Simulation summary

Formula & System & Theory & Remark & Shortest pseudocubic lattice parameter [Å] & Intermediate edge length of the pseudocubic cell [Å] & Long-axis lattice parameter of the pseudocubic cell [Å] \\
\hline
tetragonal (P42/nmc) ZrO2 with Zn on 3.12% of the cation sites and compensating vacancies on 1.56% of the O sites & clamped to the polar phase's (111) plane at 0% biaxial strain, in its own lowest orientation, one quasi-random Zr31ZnO63 cell & DFT (LDA) & not checked against measurements & 5.037 & 5.037 & 5.123 \\
ZrO$_{2}$:Si (P21/c monoclinic, Si on 6.25% of cation sites) with the dopants filling neighbouring cation layers in turn, the layers normal to the b axis of the polar phase & stress-free, Zr30Si2O64 cell & DFT (LDA) & not checked against measurements; the monoclinic phase is strongly distorted & 5.071 & 5.108 & 5.290 \\
P21/c ZrO$_{2}$ with 6.25% of the cations replaced by Te & stress-free, one quasi-random Zr30Te2O64 cell & r2SCAN+rVV10 & not checked against measurements & 5.155 & 5.229 & 5.334 \\
tetragonal ZrO$_{2}$ (P42/nmc) whose cation sites are 6.25% Y and 6.25% Sc and whose O sites are 3.12% vacant for charge compensation & stress-free, one quasi-random Zr28Y2Sc2O62 cell & DFT (LDA) & not checked against measurements & 5.047 & 5.054 & 5.074 \\
gadolinium-doped Hf$_{0.5}$Zr$_{0.5}$O$_{2}$, antipolar orthorhombic phase (Pbca), 6.25% of cation sites doped, 1.56% of oxygen sites vacant as compensation & stress-free, one quasi-random Hf15Zr15Gd2O63 cell & r2SCAN+rVV10 & not checked against measurements & 5.032 & 5.097 & 5.258 \\
strontium-doped ZrO$_{2}$, antipolar orthorhombic phase (Pbca), 3.12% of cation sites doped, 1.56% of oxygen sites vacant as compensation & clamped to the polar phase's (111) plane at +3% biaxial strain, in its own lowest orientation, one quasi-random Zr31SrO63 cell & DFT-PBEsol & not checked against measurements & 5.116 & 5.151 & 5.325 \\
P42/nmc-phase Hf$_{0.75}$Zr$_{0.25}$O$_{2}$ with 1.56% O-site vacancies left uncompensated & stress-free, one quasi-random Hf24Zr8O63 cell & DFT (r2SCAN) & not checked against measurements & 5.064 & 5.064 & 5.203 \\
6.25 cat.% Sr-doped monoclinic (P21/c) ZrO$_{2}$ with charge-compensating vacancies on 3.12% of the oxygen sites and the dopants filling consecutive cation planes perpendicular to the c axis of the polar phase & stress-free, Zr30Sr2O62 cell & DFT-PBEsol & not checked against measurements & 5.174 & 5.220 & 5.308 \\
monoclinic (P21/c) ZrO2 with Nb on 3.12% of the cation sites and N on 1.56% of the anion sites & stress-free, one quasi-random Zr31NbO63N cell & DFT (r2SCAN) & not checked against measurements & 5.149 & 5.217 & 5.332 \\
polar orthorhombic (Pca21) Hf$_{0.5}$Zr$_{0.5}$O$_{2}$ with Si on 6.25% of the cation sites & clamped to the polar phase's (001) plane at -1% biaxial strain, in its own lowest orientation, one quasi-random Hf15Zr15Si2O64 cell & DFT-PBEsol & not checked against measurements & 4.968 & 5.038 & 5.230 \\
monoclinic (P21/c) ZrO2 with Lu on 6.25% of the cation sites and Nb on 6.25% of the cation sites & stress-free, one quasi-random Zr28Lu2Nb2O64 cell & DFT-PBEsol & not checked against measurements & 5.126 & 5.210 & 5.294 \\
magnesium-doped ZrO$_{2}$, antipolar orthorhombic phase (Pbca), 3.12% of cation sites doped, 1.56% of oxygen sites vacant as compensation & clamped to the polar phase's (111) plane at 0% biaxial strain, in its own lowest orientation, one quasi-random Zr31MgO63 cell & DFT-PBEsol & not checked against measurements & 5.033 & 5.081 & 5.252 \\
Sr-substituted m-phase HfO$_{2}$ (P21/c) with a Sr cation fraction of 6.25% and a compensating O-vacancy fraction of 3.12% & clamped to the polar phase's (111) plane at +2% biaxial strain, in its own lowest orientation, one quasi-random Hf30Sr2O62 cell & r2SCAN+rVV10 & not checked against measurements & 4.987 & 5.153 & 5.297 \\
non-polar orthorhombic (Pbcn) HfO2 with uncompensated vacancies on 1.56% of the O sites & clamped to the polar phase's (001) plane at -2% biaxial strain, in its own lowest orientation, Hf32O63 cell & DFT (r2SCAN) & not checked against measurements & 4.929 & 5.140 & 5.737 \\
P42/nmc-phase Hf$_{0.5}$Zr$_{0.5}$O$_{2}$ with 3.12% O-site vacancies left uncompensated & stress-free, one quasi-random Hf16Zr16O62 cell & r2SCAN+rVV10 & not checked against measurements & 5.059 & 5.059 & 5.178 \\
HfO$_{2}$ in the tetragonal P42/nmc structure with Ta replacing 6.25% of the cations and N replacing 3.12% of the anions & stress-free, one quasi-random Hf30Ta2O62N2 cell & hybrid DFT (HSE06) & not checked against measurements; the tetragonal cell is distorted, and is tetragonal only on average & 5.066 & 5.095 & 5.236 \\
P21/c monoclinic Hf$_{0.5}$Zr$_{0.5}$O$_{2}$ with 12.5% Y and 6.25% Ce cation-site substitution and 3.12% compensating O-site vacancies & stress-free, one quasi-random Hf13Zr13Y4Ce2O62 cell & DFT-PBEsol & the monoclinic phase is strongly distorted & 5.194 & 5.200 & 5.351 \\
t-ZrO$_{2}$:Ag (P42/nmc) with 6.25% Ag on the cation sublattice and 4.69% charge-compensating V_O on the O sublattice & stress-free, one quasi-random Zr30Ag2O61 cell & r2SCAN+rVV10 & not checked against measurements & 5.099 & 5.107 & 5.168 \\
non-polar orthorhombic (Pbcn) HfO2 with Zr on 25% of the cation sites, with the dopants filling adjacent cation planes in turn, normal to the polar phase's c axis & stress-free, Hf24Zr8O64 cell & DFT (LDA) & - & 4.907 & 5.146 & 5.630 \\
ytterbium-doped HfO$_{2}$, antipolar orthorhombic phase (Pbca), 18.8% of cation sites doped, 4.69% of oxygen sites vacant as compensation & stress-free, one quasi-random Hf26Yb6O61 cell & DFT-PBEsol & not checked against measurements; the antipolar phase is strongly distorted & 5.063 & 5.107 & 5.191 \\
P21/c monoclinic HfO$_{2}$ with 6.25% Al and 3.12% Ce cation-site substitution and 1.56% compensating O-site vacancies & stress-free, one quasi-random Hf29Al2CeO63 cell & DFT (r2SCAN) & not checked against measurements & 5.115 & 5.161 & 5.282 \\
barium-doped HfO$_{2}$, antipolar orthorhombic phase (Pbca), 3.12% of cation sites doped, 1.56% of oxygen sites vacant as compensation & clamped to the polar phase's (001) plane at +2% biaxial strain, in its own lowest orientation, one quasi-random Hf31BaO63 cell & r2SCAN+rVV10 & not checked against measurements & 4.933 & 5.119 & 5.358 \\
aluminum-doped Hf$_{0.5}$Zr$_{0.5}$O$_{2}$, antipolar orthorhombic phase (Pbca), 6.25% of cation sites doped, 1.56% of oxygen sites vacant as compensation & clamped to the polar phase's (111) plane at 0% biaxial strain, in its own lowest orientation, one quasi-random Hf15Zr15Al2O63 cell & DFT-PBEsol & not checked against measurements & 4.987 & 5.051 & 5.212 \\
t-HfO$_{2}$:Mn (P42/nmc) with 9.38% Mn on the cation sublattice and 4.69% charge-compensating V_O on the O sublattice & stress-free, one quasi-random Hf29Mn3O61 cell & DFT (LDA) & not checked against measurements; the tetragonal cell is distorted, and is tetragonal only on average & 5.024 & 5.029 & 5.031 \\